Calculated properties

the attack of aqueous HF on SiH(SiH3)2–H (molecular model of Si) with Si–H bond rupture (6 additional explicit water molecules, 1 M etchant, associative mechanism) was studied in PBE0-D3(BJ)/SMD//B3LYP-D4 (remark: this method missed its lab check), where its Gibbs energy of the reactant complex relative to the separated reactants (25 °C) equals 29.2 kJ/mol, its Gibbs energy of the first transition state relative to the separated reactants (Si-F forms and 2 H transfers, 25 °C) equals 80.1 kJ/mol, its Gibbs energy of the intermediate relative to the separated reactants (adduct, 25 °C) equals 72.2 kJ/mol, its Gibbs energy of the second transition state relative to the separated reactants (Si-H breaks and H transfer, 25 °C) equals 80.2 kJ/mol and its Gibbs energy of the product complex relative to the separated reactants (25 °C) equals -8.4 kJ/mol. Within r²SCAN, an O atom (bonded to 2 In and 1 Ga; 3.64 Å from the defect) at an O vacancy holding two H (charge 0; as two H on metals; the missing O was bonded to 2 In and 2 Ga; nearest metals Ga at 1.8 Å, In at 2.3 Å, Ga at 2.5 Å, In at 2.6 Å and Ga at 3.5 Å) in amorphous In-Ga oxide (In:Ga = 3:1) (remark: not checked against measurements; a learned potential made the glass; with the core hole its sign may differ) is found to have an initial-state O 1s binding-energy shift (relative to its element's mean in the defect-free film) of 0.12 eV and an initial-state O 1s binding-energy shift (relative to the same atom without the defect) of 0.19 eV. The rearranged defect originating from C_Mo in Al5Mo (R-3c, no. 167) was studied in PBEsol + defect scattering theory (remark: not checked against measurements; a host atom left its site as it relaxed; another form has nearly the same energy), where its residual resistivity in the dilute limit (averaged over directions) equals 78.0 μΩ cm per at.%. The reaction O-TiCl3* + H2O → O-TiCl2(OH)* + HCl (co-reactant's ligand exchange; following O-H* + TiCl4 → O-TiCl3* + HCl; the grafted Ti is bonded to one O and two OH of the surface) on α-Al2O3(0001) bearing 15.3 bridging OH per nm² (hydroxylated) (periodic cell with a 1.37 nm² cross section) was studied in rev-vdW-DF2//r²SCAN+rVV10 (remark: not checked against measurements), where its adsorption energy before reaction (negative if bound) equals -0.75 eV, its reaction energy (from the separated reactants to the separated products) equals 0.23 eV, its reaction energy (from the separated reactants to the adsorbed products, before desorption) equals -0.35 eV and its desorption energy of the gaseous product equals 0.58 eV. Within PBE0-D3(BJ)/SMD//B3LYP-D4, the aqueous cleavage of the Si-N bond of Si(NHSiH3)(NH2)2-NH2 (a cluster model of silicon nitride) by HF with H3PO4 (3 further explicit waters, etchant at 1 mol/L, its parts already together, associative path) (remark: this method missed its lab check; in ωB97M-V/SMD it lies below a neighboring minimum, so is no barrier from that side) is found to have a Gibbs energy of the third transition state relative to the separated reactants (H transfer, 25 °C) of -89.4 kJ/mol. A Ga atom (bonded to 5 O; 2.80 Å from the defect) at interstitial H (charge -1; as H on metal; nearest metals Ga at 1.7 Å, Zn at 1.8 Å, Ga at 2.8 Å, Ga at 3.0 Å and Ga at 3.1 Å) in amorphous mixed oxide of indium, gallium and zinc in the atomic proportions 1:4:1 was studied in HSE06 on r²SCAN geometries (remark: such values missed their lab check; a learned potential made the glass; usually not the lowest form at this charge), where its quadrupole coupling C_Q of ⁷¹Ga equals -15.1 MHz. Within G0W0 from r²SCAN + r²SCAN relaxation energies, the Au interstitial in CaF2 (Fm-3m, no. 225) (remark: a lower state may be missing; the guest may have taken a host atom's site; spin-orbit coupling matters here, and is left out; less sure for a partly filled d or f shell; an unsure finite-size correction; the carriers may be the host's own; a charge may not be stable; the host's gap may be too narrow; not converged with the cell's size; not checked against measurements) is found to have a transition level above valence band (+3/+2) of 2.56 eV. diffusion of the pair of substitutional P and a vacancy on Al sites along the Σ3 (111)[1-10] symmetric tilt grain boundary in CsCl-type RhAl was studied in GGA-PBEsol (remark: not checked against measurements), where its segregation energy from the same defect in bulk RhAl (negative if bound) equals -1.91 eV. The reaction Ta-O + HBr → Ta-Br + H-O of one molecule with one Ta-O bond in Ta2O5 in the amorphous state (minimum from a search over such bonds) was studied in rev-vdW-DF2 on r²SCAN+rVV10 geometries (remark: the same calculation in r2SCAN+rVV10 missed its lab check on reaction energies; a learned potential made the glass; the search is unsure in glasses with a metal; the attacked bond doesn't fully break), where its reaction energy (from the free gas and the empty glass, negative if favourable) equals -0.19 eV. An As atom (bonded to 3 H, and to Ga of the surface) of intact adsorbed AsH3 on bare (110) face of In0.5Ga0.5As (at a coverage of 0.69/nm²) was studied in HSE06 ΔSCF on r²SCAN+rVV10 geometries (remark: its lab check passed, but had no case like this; the alloy is an ordered stand-in), where its core-level As 3d5/2 binding-energy shift (relative to the substrate's own line) equals 2.50 eV. SiHCl3 adsorbed on Ni-terminated δ-Ni2Si(100) (axes b < a < c) precovered with 22.9 Ni per nm² (simulation cell of 1.05 nm² in the surface plane) was studied in RPBE//rev-vdW-DF2 (remark: the same calculation in rev-vdW-DF2 missed its lab check on clean surfaces; an adsorbed state may be short-lived; it may split as it lands; it binds differently on the clean surface), where its change in adsorption energy from the clean surface (positive if weaker) equals 0.60 eV. An O atom (bonded to 1 In and 3 Zn; 3.51 Å from the defect) at an O vacancy (charge +2; the missing O was bonded to 4 Zn; nearest metals Zn at 1.9 Å, Zn at 2.1 Å, Zn at 2.4 Å, Zn at 2.9 Å and Zn at 2.9 Å) in a-In-Zn-O (cation ratio In:Zn = 1:3) was studied in HSE06 on r²SCAN geometries (remark: such values missed their lab check; a learned potential made the glass), where its quadrupole coupling C_Q of ¹⁷O equals -2.61 MHz. Within optB86b-vdW on r²SCAN geometries, Mg migration by the vacancy mechanism in ZrN (Fm-3m) (on Zr's site, paired with a vacancy of Zr) (remark: the same calculation in r2SCAN missed its lab check) is found to have an activation energy of diffusion at a fixed vacancy concentration of 4.13 eV. platinum at the coincidence-lattice interface of molybdenum (110) with the titanium-terminated (111) face of TiN (A = 0.98 nm² per solute, coincidence lattice of 14:13 surface meshes, azimuthal rotation 0.8°, TiN strained by 0.2% and -2.7%) was studied in r²SCAN (remark: this method missed its lab check; an idealized interface, with no sites tried inside the TiN), where its Rice-Wang change in the work of separation per solute atom (negative if embrittling) (solute on the TiN fracture surface) equals -0.44 eV and its change in the work of separation per area (solute on the TiN fracture surface) equals -0.07 J/m². The reaction Si-Si + HBr → Si-Br + H-Si of one molecule with one Si-Si bond in hydrogenated amorphous silicon carbide (SiC:H) with 42% H (modelled as Si40C44H60) (at one 2.39 Å bond picked for a low transition state, for a low product and as typical, with the attacked Si bonded to 2 C and 2 Si, and the leaving Si to 1 H, 2 C and 1 Si at angles of 98°, 116° and 116° to the bond) was studied in r²SCAN on r²SCAN+rVV10 geometries (remark: not checked against measurements; the glass is a bond-switching model), where its energy of the molecule beside the bond before it reacts (relative to the free gas and the empty glass) equals 0.74 eV. Within rev-vdW-DF2//r²SCAN+rVV10, the etch step *InBr + Br2(g) → *InBr-Br + Br (on 1 As), where Br is shared with In (Br2 splitting its Br-Br bond; once the site has reacted with 1 Br2) on InAs (110) surface, no adsorbates (lateral cell area of 1.57 nm²) (remark: not checked against measurements; other bonds change too; the product isn't quite the equation's) is found to have a reaction energy (from the separated reactants to the product) of -2.15 eV. Within DD-RSH-CAM, the P interstitial in 4H-SiC (P6_3mc, no. 186) (remark: a lower state may be missing; the guest may have taken a host atom's site; a further charge may be stable; this method missed its lab check) is found to have a highest stable charge of 5 e. A S atom occupying a N lattice site neighboring a Fe atom occupying a Ga lattice site in GaN (charge +1, spin 5/2, about C3v symmetry, nucleus: Ga with 4 N at 1.93 to 1.96 Å, 2.92 Å from the atom with the most spin, mean of 3 alike) was studied in PBEsol on HSE06 geometries, where its net spin on the atom (in its Voronoi cell) equals 0.013 electrons. Within HSE06 ΔSCF on r²SCAN+rVV10 geometries, a C atom (bonded to 3 H and N; one of 8 alike) of intact adsorbed Hf(NMe2)4 on AlN(10-10), with one F on each top Al and one H on each top N (at a coverage of 1.08/nm²) (remark: not checked against measurements) is found to have a core-level C 1s binding-energy shift (relative to C bonded to 3 H and N in gaseous Hf(NMe2)4, a mean over 8 such atoms) of 0.46 eV. Within r²SCAN+rVV10//rev-vdW-DF2, adsorbed SiH3Cl on Si-terminated Mo3Si(110) carrying 5.9 pre-adsorbed I per nm² (simulation cell of 1.35 nm² in the surface plane) (remark: the same calculation in rev-vdW-DF2 missed its lab check on clean surfaces; it binds differently on the clean surface) is found to have a change in adsorption energy from the clean surface (positive if weaker) of 1.45 eV. Within RPBE//rev-vdW-DF2, the reaction SiCl4* → SiCl3* + Cl* on Si-terminated C54-TiSi2(111) precovered with 10.3 Cl per nm² (simulation cell of 1.36 nm² in the surface plane) (remark: the layer has a lower arrangement that the search missed; the barrier may be too high, as the path starts above the reactants' lowest state; the surface itself rearranges; counts from the reactant's rearranged layer; the top may be too high, as its layer is in a higher form than the reactant's; may include a further rebuilding of the surface; the barrier may be too low, as DFT didn't follow the whole path) is found to have an energy of the transition state relative to the gas-phase reactant of 2.91 eV. Within DD-r²SCAN + one-dimensional multiphonon theory with HSE06 coupling, a vacant S site in zinc blende ZnS (F-43m, no. 216) (spin state with total moment 0 μB for defect charge +2 and 1 μB for defect charge +1) (remark: one charge is never the lowest (negative U); from an extrapolated curve; such values missed their lab check badly, and real capture can be far faster) is found to have a direct multiphonon capture cross-section at 300 K (electron capture at charge +2) of 1.8e-14 cm². Within PBEsol ΔSCF on r²SCAN+rVV10 geometries, a C atom (in CH4GaO; bonded to 3 H and Ga) of the adsorbed product of the step O-GaMe2* + H2O → O-GaMe(OH)* + CH4 (earlier: GaMe3 binds at O-H and loses Me as CH4) on hydroxylated (0001) surface of wurtzite ZnO with 5.6 bridging OH groups per nm² (at a coverage of 0.92/nm²) (remark: not checked against measurements; the slab has an unscreened polarization field; the product may have lower forms) is found to have a core-level C 1s binding-energy shift (relative to C bonded to 3 H and Ga in gaseous GaMe3) of -2.05 eV. A Cr atom occupying a La lattice site in A-La2O3 (charge -1, spin 2, about C1 symmetry, nucleus: La with 7 O at 2.34 to 2.80 Å, 4.03 Å from the atom with the most spin) was studied in DD-PBE0 on HSE06 geometries, where its net spin on the atom (in its Voronoi cell) equals 0.004 electrons.